Calculated properties

When delta-NTi is calculated with LAK, the D(E) averaged from about 0.2 eV below to about 0.2 eV above EF is 0.426 states/eV per atom and the mean magnitude of the group velocity on the Fermi surface is 7.095 10⁵ m/s.